Simulation summary

ScGeSe3 in Cmc21 | HSE | density of electronic states g(E) within roughly 0.2 eV on either side of the Fermi level 0.186 states/eV per atom
ruthenium monohydride in Fm$\bar{3}$m | r²SCAN | density of electronic states g(E) within roughly 0.2 eV on either side of the Fermi level 0.556 states/eV per atom | ⟨v$_{F}$⟩ 6.194 10⁵ m/s
InSbTe$_{4}$ in C2/m | GGA-PBEsol | density of electronic states g(E) within roughly 0.2 eV on either side of the Fermi level 0.580 states/eV per atom
SrRhAuGa2 in P4/nmm, (110) surface, 6.5 Å film | HSE | density of electronic states g(E) within roughly 0.2 eV on either side of the Fermi level 0.369 states/eV per atom